{"formula": "appearance of Br⁺ from gaseous CFBr2 under electron impact (co-products: CFBr + 2 e⁻)", "xc": "r2SCAN-D4//ωB97X-D3(BJ)", "remark": "not checked against measurements", "thermochemical threshold energy at 0 K [eV]": 14.01}
{"formula": "gas-phase dissociation n-C3F7I → CF3CFCF2I + F", "case": "parent molecule: heptafluoro-1-iodopropane", "xc": "PBE0-D3(BJ)//ωB97X-D3(BJ)", "remark": "not checked against measurements", "bond dissociation energy at 0 K [eV]": 4.69}
{"formula": "1st intermediate of Si-Ge cleavage by aq. HF2⁻ (Si(SiH3)2(OH)-GeH3, cluster model for SiGe)", "case": "3 further explicit waters, etchant at 1 mol/L, associative path; at this point: adduct", "xc": "B3LYP-D4/C-PCM", "Si-Ge distance (bond to the leaving group) [Å]": 2.402, "Si-F distance (new bond) [Å]": 1.824, "angle between the new bond and the bond to the leaving group [degrees]": 91}
{"formula": "HI* dissociation to H* and I* on the Al-terminated θ-CuAl2(001) surface", "xc": "r2SCAN+rVV10//rev-vdW-DF2", "remark": "the same calculation in rev-vdW-DF2 missed its lab check", "activation barrier from the adsorbed reactant [eV]": 0.03, "energy of the transition state relative to the gas-phase reactant [eV]": -0.28}